Simulation summary

With PBEsol, we obtain for the band of the Si-O stretch of O bonded to Mg and Si (the higher in wavenumber of 2 such; one mode per cell) at the reacting site before the step Mg-O-H* + HfCl4 → Mg-O-HfCl3* + HCl (earlier: MgCp2 binds at O-H and loses Cp as CpH, then H2O replaces the grafted group's Cp with OH, releasing CpH) on (101)-oriented alpha-cristobalite SiO<sub>2</sub> with 4.9 Q3 Si-OH surface sites per nm² (in-plane cell area of 1.6 nm²) (remark: not checked against measurements; other bonds also changed, which the equation doesn't show; rough, from few k-points) an infrared band strength per cell, summed over the two in-plane axes of 110 km/mol.